Simulation summary

compound; space group; case; functional; remark; energy of substitution [eV]
β1-Cu3Al; -; Hg_Al center, 1 in every 8 substituted; HSE; doubtful: it includes the strain energy of another functional's geometry; 1.11
Ba2ZnSn; P2_1/m; Sb_Sn center, 1 in every 8 substituted; r²SCAN; -; -0.91